First-principles data

crystal; symmetry; case; functional; result
HfZr2C3; P-3m1, #164; -; TM; average DOS within approximately ±0.2 eV of the Fermi level 0.146 states/eV per atom
TiIrZn2; F-43m, #216; -; PBEsol+SOC; "average DOS within approximately ±0.2 eV of the Fermi level 0.791 states/eV per atom; average Fermi velocity 2.902 10⁵ m/s"
BaRuIrGe2; I-4m2, #119; (100) surface plane, thickness t = 12.8 Å; vdW-DF2; average DOS within approximately ±0.2 eV of the Fermi level 0.511 states/eV per atom
TiIr2Ga; I4/mmm, #139; -; WC; "average DOS within approximately ±0.2 eV of the Fermi level 0.254 states/eV per atom; average Fermi velocity 7.248 10⁵ m/s"
VSn; I4/mmm, #139; (101) surface plane, thickness t = 12.4 Å; BEEF-vdW; average DOS within approximately ±0.2 eV of the Fermi level 0.817 states/eV per atom
NbAu2Zn3; P4/mmm, #123; (101) surface plane, thickness t = 11.1 Å; SOGGA; average DOS within approximately ±0.2 eV of the Fermi level 0.551 states/eV per atom
PtAg; -; (10-11) slab, ~9 Å thick ({20-21} of the parent hexagonal lattice), outermost Ag replaced by Au; r2SCAN meta-GGA; average DOS within approximately ±0.2 eV of the Fermi level 0.775 states/eV per atom
TaNiSi; Pnma, #62; (100) surface plane, thickness t = 12.3 Å; r2SCAN meta-GGA; average DOS within approximately ±0.2 eV of the Fermi level 0.767 states/eV per atom